DFT results

[LAK on r²SCAN geometries] amorphous InGaZnO4 of low density (5.53 g/cm³), O atom (bonded to 4 In; 3.24 Å from the defect) at an O vacancy holding two H (charge 0; as two H on metals; the missing O was bonded to 1 In, 1 Ga and 1 Zn; nearest metals Zn at 2.6 Å, In at 2.6 Å, Ga at 2.7 Å, Zn at 2.9 Å and Zn at 3.2 Å) (remark: such values missed their lab check; a learned potential made the glass): C_Q(¹⁷O) = 2.52 MHz